According to r²SCAN, an H atom (neighbours In at 1.86 Å (which has 5 O), Zn at 1.97 Å (3 O); nearest O at 2.82 and 2.92 Å) at an O vacancy holding two H (charge +2; as one H on metal and a hydroxyl; the missing O was bonded to 2 In and 2 Zn; nearest metals In at 1.9 Å, Zn at 2.1 Å, Zn at 2.2 Å, In at 2.6 Å and Zn at 3.7 Å) in a-InGaZnO (In:Ga:Zn = 5:1:3) (remark: such values missed their lab check, which had only other elements; a learned potential made the glass) has a nuclear quadrupole coupling constant C_Q of ²H of 0.048 MHz and an asymmetry parameter of the nuclear quadrupole interaction of 0.10.